DFT results

With HSE06 + SOC, we obtain for sample 23 of the contact of amorphous Ti₀.₅₀Si₀.₅₀ on silicon with Si replaced by B at plane 2, site 1 (4 Si neighbours) a segregation energy E_seg from the bulk of -0.88 eV and an electron barrier height shift of 0.228 eV. Calculations on the P impurity occupying Si site 1 in the amorphous Ti₀.₅₀Si₀.₅₀ contact film on Si (sample 4, neighbouring atoms: 1 Ti and 3 Si) with HSE06 (VASP, unrelaxed, k points: 2) yield a segregation energy E_seg from the bulk of -0.81 eV and an electron barrier height shift of -0.151 eV. With r2SCAN (VASP, unrelaxed, k points: 2), we obtain for interstitial B in the amorphous film of an a-Ti₀.₅₀(Si,Ge)0.50/Si₀.₅Ge₀.₅ contact (site 2, 3 Ti, 2 Ge and 4 Si neighbors, sample 16) a segregation energy E_seg from the bulk of -0.23 eV and an electron barrier height shift of -0.214 eV. Calculations on the a-Ti₀.₆₂(Si,Ge)0.38/Si₀.₅Ge₀.₅ junction (sample 1) with one Ge atom of the amorphous film (site 7, next to 8 Ti and 1 Si) replaced by As with r2SCAN (VASP, relaxed, k points: 4) yield a segregation energy E_seg from the bulk of -1.37 eV, an electron barrier height shift of 0.013 eV and an extra volume due to the impurity atom of -1.47 Å3.